Calculated properties

Formula, Symmetry, Functional, Theoretical G0W0+SOC direct band gap [eV], Theoretical energy of the minimum direct gap above Eg in G₀W₀ with SO coupling [eV]
Bi4Ti3O12, Cc, G0W0 from r²SCAN (with r²SCAN's spin-orbit coupling added), 3.78, 0.09
Cs3KI4, Pm-3m, G0W0 from r²SCAN (with r²SCAN's spin-orbit coupling added), 6.06, 0.00
Tl2Cd2TeO6, C2/m, G0W0 from r²SCAN (with r²SCAN's spin-orbit coupling added), 2.84, 0.34
Li2HgSeI2, Cmc21, G0W0 from r²SCAN (with r²SCAN's spin-orbit coupling added), 4.53, 0.00
CsBiO2, C2/c, G0W0 from r²SCAN (with r²SCAN's spin-orbit coupling added), 3.98, 0.02
Sr2OsH6, Fm-3m, G0W0 from r²SCAN (with r²SCAN's spin-orbit coupling added), 4.09, 0.11
huntite-type YSc3(BO3)4, -, G0W0 from r²SCAN (with r²SCAN's spin-orbit coupling added), 8.10, 0.22
K2TiTeO6, Fm-3m, G0W0 from r²SCAN (with r²SCAN's spin-orbit coupling added), 3.50, 0.05
NaSrBiF6, Imm2, G0W0 from r²SCAN (with r²SCAN's spin-orbit coupling added), 7.75, 0.41
Ruddlesden-Popper Ba2PbO4, -, G0W0 from r²SCAN (with r²SCAN's spin-orbit coupling added), 3.33, 0.63
elpasolite Cs2NaBiF6, Fm-3m, G0W0 from r²SCAN (with r²SCAN's spin-orbit coupling added), 7.57, 0.36
Ba2SbCl, R-3m, G0W0 from r²SCAN (with r²SCAN's spin-orbit coupling added), 1.91, 0.22
KBaInBr4, I212121, G0W0 from r²SCAN (with r²SCAN's spin-orbit coupling added), 5.39, 0.19
Na2LiI5, P-3m1, G0W0 from r²SCAN (with r²SCAN's spin-orbit coupling added), 3.14, 0.00
CsAgTe, Pmma, G0W0 from r²SCAN (with r²SCAN's spin-orbit coupling added), 2.79, 0.00
La2O2Te, I4/mmm, G0W0 from r²SCAN (with r²SCAN's spin-orbit coupling added), 3.68, 0.51
Ca5Sb2O2, P4/mmm, G0W0 from r²SCAN (with r²SCAN's spin-orbit coupling added), 1.93, 0.00
Pb6B10O21, P-1, G0W0 from r²SCAN (with r²SCAN's spin-orbit coupling added), 5.54, 0.43
Ra2P2S6, P-1, G0W0 from r²SCAN (with r²SCAN's spin-orbit coupling added), 4.59, 0.10
Cd2SeCl2, P3m1, G0W0 from r²SCAN (with r²SCAN's spin-orbit coupling added), 1.52, 0.00
Bi2GeO5, Cmc21, G0W0 from r²SCAN (with r²SCAN's spin-orbit coupling added), 4.05, 0.15